First-principles data

| crystal | system | functional | remark | electric quadrupole coupling constant C_Q of the O-17 nucleus [MHz] | electric field gradient asymmetry parameter |
|---|---|---|---|---|---|
| a-InGaZnO₄ at a low density of 5.24 g/cm³ | O atom (bonded to 2 In and 2 Ga; 2.77 Å from the defect) at an O vacancy holding one H (charge -1; as H on metal; the missing O was bonded to 2 Ga and 1 Zn; nearest metals Ga at 2.0 Å, Ga at 2.2 Å, In at 2.6 Å, Zn at 2.6 Å and Ga at 3.3 Å) | DFT-r2SCAN | such values missed their lab check; a learned potential made the glass; it may ionize in a larger cell; metals trap two of the electrons, and in HSE06 such forms are almost never as stable as charge +1 | 2.37 | 0.48 |